DFT results

## Al vacancy near the interface of SiO2 on the polar faces of Al0.25Ga0.75N, depth 3.1 Å into Al0.25Ga0.75N from interface 1 (metal-face Al0.25Ga0.75N(0001)/SiO2 interface), bonded to 4 N
HSE06 hybrid DFT results
remark: one site in one model; a broken-symmetry spin state
total spin moment in charge state +1: 0.00 Bohr magnetons
shortest N-N distance across the vacancy in charge state +1: 3.55 Å
Hirshfeld spin population of the most spin-polarized atom, N, charge state +1: 0.82 Bohr magnetons

## near-interface S_C–H complex in the SiO2/4H-SiC(11-20) system, d = 2.2 Å into 4H-SiC from interface 1
HSE06 hybrid DFT results
remark: one site in one model
total spin moment in charge state -1: 0.00 Bohr magnetons

## near-interface V_Ga, fully strained (pseudomorphic) Al0.25Ga0.75N on GaN(0001), 3.5 Å into the Al0.25Ga0.75N from interface 2, the N-face (000-1) of GaN against Al0.25Ga0.75N, site bonded to 4 N
HSE06 hybrid DFT results
remark: one site in one model
total spin moment in charge state 0: 3 Bohr magnetons
shortest N-N distance across the vacancy in charge state 0: 3.47 Å
Hirshfeld spin population of the most spin-polarized atom, N, charge state 0: 0.63 Bohr magnetons

## model 2 of an O vacancy with added 2 H near the a-HfO2/a-SiO2 interface, at a depth of 1.0 Å in amorphous HfO2 from interface 1
HSE06 hybrid DFT results
remark: one site in one model
total spin moment in charge state 0: 0.00 Bohr magnetons

## Ge dangling bond (backed by two Ge and one Si) with N in place of the Ge near the interface of SiO2 on relaxed Si0.25Ge0.75(001), d_int = 0.5 Å (in Si0.25Ge0.75, from interface #2)
HSE06 hybrid DFT results
remark: one site in one model
total spin moment in charge state -2: 0.00 Bohr magnetons
length of the shortest bond formed by the N atom, with Si, charge state -2: 1.646 Å
IAO partial charge on N (charge state -2): -1.07 e

## Si_Al defect near the interface between amorphous Al2O3 and the amorphous InGaZn4O7 beneath it, z = 5.2 Å into a-Al2O3 (z = 0 at interface 1), bonding neighbors: 4 O
HSE06 hybrid DFT results
remark: one site in one model
total spin moment in charge state +1: 0.00 Bohr magnetons
length of the shortest bond formed by the Si atom, with O, charge state +1: 1.630 Å
IAO partial charge on Si (charge state +1): 1.79 e

## complex of one nitrogen vacancy and 2 hydrogen atoms near the interface of Si3N4 on Si(001), at a depth of 0.3 Å in amorphous Si3N4 from interface 1
HSE06 hybrid DFT results
remark: one site in one model
total spin moment in charge state -1: 0.00 Bohr magnetons

## Ga_Si near the Si3N4/GaN polar-face interfaces, 0.8 Å into the amorphous Si3N4 from interface 2, the N face, (000-1), of GaN against Si3N4, at a site bonded to 4 N
HSE06 hybrid DFT results
remark: one site in one model
total spin moment in charge state 0: 1 Bohr magnetons
length of the shortest bond formed by the Ga atom, with N, charge state 0: 1.814 Å
IAO partial charge on Ga (charge state 0): 0.84 e
Hirshfeld spin population of the most spin-polarized atom, N, charge state 0: 0.69 Bohr magnetons

## an O vacancy near the interface of amorphous ZrO2 on amorphous Al2O3, 1.9 Å into the amorphous Al2O3 from interface 1, at a site bonded to 3 Al
HSE06 hybrid DFT results
remark: one site in one model
total spin moment in charge state 0: 0.00 Bohr magnetons
shortest Al-Al distance across the vacancy in charge state 0: 2.50 Å

## freestanding monolayer h-BN with Fe substituted at the N site
HSE06 hybrid DFT results
remark: such sites, shapes and spins missed their lab check
total spin magnetization for charge state +2: 3 Bohr magnetons
separation between the Fe atom and its closest neighbour, B, for q = +2: 2.11 Å
Fe Bader charge, charge state +2: 0.48 e
total spin magnetization for charge state +1: 2 Bohr magnetons
separation between the Fe atom and its closest neighbour, B, for q = +1: 1.98 Å
Fe Bader charge, charge state +1: 0.14 e

## one N atom on free-standing 1H-MoS2 monolayer containing one O_S substitution in the upper S sublayer, arriving from the lower side, at its landing site
rev-vdW-DF2 on r2SCAN+rVV10 geometries results
total spin magnetic moment: 1 Bohr magnetons

## Si vacancy defect near the (001) Si/Si2N2O interface, site with 4 bonded Si neighbours, 2.1 Å into Si from interface 2
HSE06 hybrid DFT results
remark: one site in one model
total spin moment in charge state 0: 0.00 Bohr magnetons
shortest Si-Si distance across the vacancy in charge state 0: 2.55 Å

## H_i near the SiO2/Si0.75Ge0.25(001) interface, Si0.75Ge0.25 coherently strained to Si, d = 0.6 Å from interface 1 into a-SiO2, bonding: 1 Si (q = +1), 1 Si (q = -1)
HSE06 hybrid DFT results
remark: one site in one model
total spin moment in charge state +1: 0.00 Bohr magnetons
length of the shortest bond formed by the H atom, with Si, charge state +1: 1.465 Å
IAO partial charge on H (charge state +1): -0.10 e

## Ga vacancy with 2 added H near the amorphous Al2O3/amorphous InGaZnO4 interface, at a depth of 2.2 Å in amorphous InGaZnO4 from interface 1
HSE06 hybrid DFT results
remark: one site in one model; the passivant doesn't stay bonded at the defect
total spin moment in charge state +5: 0.00 Bohr magnetons

## a Ga dangling bond (backed by two As and one O) with added SH near the interface of Al2O3 on Ga-terminated GaAs(001), 0.7 Å into the GaAs from interface 1, the upper cation-terminated (001) face of GaAs against Al2O3
HSE06 hybrid DFT results
remark: one site in one model; the passivant also bonds to other atoms
total spin moment in charge state 0: 0.00 Bohr magnetons

## interstitial H near the interface of SiO2 on the polar faces of GaN, 1.2 Å into the GaN from interface 1, the Ga face, (0001), of GaN against SiO2, bonded to 1 N at charge +1, bonded to 1 Ga at charge -1
HSE06 hybrid DFT results
remark: one site in one model
total spin moment in charge state +1: 0.00 Bohr magnetons
length of the shortest bond formed by the H atom, with N, charge state +1: 1.007 Å
IAO partial charge on H (charge state +1): 0.26 e